Calculated properties

Within r2SCAN+SOC, MgSc2Zn (P4mm) is found to have an average volume per atom of 21 A^3/atom.
Within DFT-LDA, Hf3ZrSe5Te3 (P3m1) (remark: doubtful: it includes the strain energy of another functional's geometry) is found to have a formation enthalpy of -1.1 eV/atom.
Na2SnAs2 (P-3m1) was studied in DFT (PBEsol) (remark: without LO-TO splitting), where its highest phonon wavenumber at q = 0 (without LO–TO splitting) equals 192 cm-1.
Within DFT-LDA, ZnCd2SSe2 (P3m1) is found to have a density of states within about 0.2 eV of the Fermi energy of 0.281 states/eV per atom.
Within PBEsol+D3(BJ), Li2CuGaF6 (C2/m) is found to have an ε(0) of 11.
MoNi3 (P6_3/mmc) was studied in BLYP (remark: doubtful: it includes the strain energy of another functional's geometry), where its total energy with respect to the I4/mmm structure equals 30.26 meV/atom.
Within HSE06 hybrid DFT, Ga3BN4 (P-43m) is found to have a formation enthalpy of -0.5 eV/atom.
Within HSE06 hybrid DFT, KTiO3 (C2/m) is found to have an average volume per atom of 12 A^3/atom.
Within DFT (PBEsol), HfZrMoCu (P4mm) is found to have a bulk modulus B of 143 GPa.
Within OFR2, BaLuB2O6 (R-3) is found to have a density of states within about 0.2 eV of the Fermi energy of 0.786 states/eV per atom.
Sc2WC2 (C2/c) was studied in r2SCAN meta-GGA, where its calculated band gap E_g equals 0.0 eV.
Cs3TeO4H (P-43m) was studied in r2SCAN meta-GGA, where its lowest zone-centre optic mode frequency (negative when imaginary) equals 29.24 cm-1.